Computed values

H-type La2Si2O7; PBEsol0; calculated widest gap near the Fermi level 7.410 eV; calculated gap between filled and empty levels 7.410 eV
Sr2OBr2 (space group Ibam), F substituting for O, 1 in 6; HSE06; calculated widest gap near the Fermi level 4.624 eV; calculated gap between filled and empty levels 0.000 eV